Task: estimate the GGA-PBE result for Mn3GaP (space group Pm-3m) (remark: not the ground state; doubtful).
Answer: D(E) averaged from about 0.2 eV below to about 0.2 eV above E_F 0.922 states/eV per atom

Task: estimate the GGA-PBEsol result for Sn6C5 (space group C2/m).
Answer: heat of formation 1.1 eV atom⁻¹

Task: estimate the EAM (force field) result for FeCo3PtNi3 (space group P-4m2) (-0.8% [001] uniaxial strain).
Answer: cell volume per atom 11 Å³ per atom

Q: What does GGA-PBEsol give for NbMoTiVSi4 (space group Pmm2) (+2.4% (010) biaxial strain)?
A: The cell parameter a is 3.159 Å, the cell length b is 7.674 Å, the c-axis length is 4.868 Å, the theoretical density is 5.628 g/cc, the ⟨d_NN⟩ is 2.548 Å and the shortest bond length from Si to its first coordination sphere is 2.504 Å.